Simulation summary

Q: What does r²SCAN give for ScCu<sub>5</sub>O<sub>4</sub> (Pc)?
A: The net moment is 0.00 μB per atom.

Task: estimate the r2SCAN+rVV10 result for RhSb2 (Pnnm).
Answer: net moment 0.00 μB per atom